{"compound": "hydrogen-doped TiO2 in the anatase (I41/amd) structure (H on 1.56% of O sites, 9.1×10²⁰ H atoms per cm³)", "system": "periodic charge-neutral doping, pristine r2SCAN lattice constants, SOC not included", "method": "TASK on r2SCAN geometries", "remark": "not checked against measurements", "electron Fermi energy (EF − Ec) from the unperturbed host band structure at the same carrier concentration [eV]": 0.302, "Fermi-level density of states N(EF) for the same number of electrons in rigid host bands [per eV per cm³]": 5.5e+21}
{"compound": "SnO2 (P42/mnm) at a substitutional P doping level of 5.7×10²⁰/cm³ (2.08% of Sn positions)", "system": "periodic charge-neutral doping, pristine r2SCAN lattice constants, SOC not included", "method": "r2SCAN meta-GGA", "remark": "not checked against measurements", "EF − EC (undoped host with the same number of electrons in jellium) [eV]": 0.900}